Computed values

An As-for-Se substitution (site 3 of 6) in trigonal ordered PtS0.25Se1.5Te0.25 in P3m1, no. 156 (1 of 24 replaced) was studied in r2SCAN, where its density of states within about 0.4 eV of the Fermi level equals 0.232 states/eV per atom.
B2 TiOs was studied in PBE, where its density of states within about 0.4 eV of the Fermi level equals 0.220 states/eV per atom.
Within PBEsol, cubic TaAl12 in Im-3, no. 204 (remark: doubtful) is found to have a density of states within about 0.4 eV of the Fermi level of 0.467 states/eV per atom.
Within PBE, orthorhombic Re2RuPtSi2 in Pmn21, no. 31 is found to have a density of states within about 0.4 eV of the Fermi level of 0.538 states/eV per atom.